| Compound | Space group | System | Method | Remark | Result |
|---|---|---|---|---|---|
| orthorhombic AlInPSb | Pmm2, No. 25 | neutral Al on the In site, 32 atoms per supercell, pure elements as reference | DFT-LDA | doubtful: it includes the strain energy of another functional's geometry | energy of formation -0.24 eV |
| trigonal MoW2 | P-3m1, No. 164 | neutral Mo on the W site, supercell of 27 atoms, under molybdenum-rich conditions | GGA-PBE | - | energy of formation -0.02 eV |
| rhombohedral Cd2SeTe | R3m, No. 160 | As dopant on a Se site, 1 in every 7 substituted | r2SCAN meta-GGA | - | a-axis lattice constant 4.463 Å; length of lattice vector c 22.17 Å; average distance from the dopant site to its 4 nearest neighbors 2.589 Å; change in cell volume per atom -0.385 % |
| monoclinic Ge3N8Si3 | Pm, No. 6 | neutral Ge vacancy (site 2 of 3), 42-atom supercell | GGA-PBE | - | net μ_spin per cell 4 Bohr magnetons; largest on-site spin moment 0.693 Bohr magnetons |
| W2Mo2S3Se5 | P3m1 | Fe substituting for Mo (site 1 of 2), 1 in 6 | PBE+D3(BJ) | - | a-axis lattice constant 3.227 Å; length of lattice vector c 24.93 Å; average distance from the dopant site to its 6 nearest neighbors 2.376 Å; change in cell volume per atom -0.505 % |
| trigonal PdSeTe | P3m1, No. 156 | Br dopant on a Se site, 1 in every 9 substituted | GGA-PBE | - | energy of substitution 0.00 eV |
| tetragonal Ga3PtY | I-4m2, No. 119 | - | GGA-PBEsol | - | formation enthalpy -0.74 eV/atom |
| rhombohedral AlAsInSb | R3m, No. 160 | neutral Sb vacancy, biaxial ε∥ = -1.2%, (0001) plane in the ordered lattice's basis, cell size 28 atoms | r2SCAN meta-GGA | - | largest on-site spin moment 0.123 Bohr magnetons |
| orthorhombic disilicon carbide (Si2C) | C222_1, No. 20 | - | r2SCAN meta-GGA | - | electronic density of states near the Fermi level (within about 0.4 eV) 0.045 states/eV per atom |
| (001) beta-antimony(III,V) oxide surface | C2/c, No. 15 | slab thickness = 9.2 Å | GGA-PBEsol | - | specific surface energy 1.24 J m-2 |
| monoclinic Hf5N6Zr | C2/m, No. 12 | - | PET-OMAD-S (machine-learned potential) | - | cell volume per atom 11.4 Å3/atom |
| triclinic MnReS4 | P-1, No. 2 | - | vdW-DF-C09 | doubtful: it includes the strain energy of another functional's geometry | formation enthalpy -0.77 eV/atom |